First-principles data

Calculations on the gas-phase dissociative ionization e⁻ + AsH2(OtBu) → AsH(OtBu) + H⁺ + 2 e⁻ with ωB97M-V//ωB97X-D3(BJ) (remark: not checked against measurements) yield a thermochemical threshold at 0 K of 16.33 eV.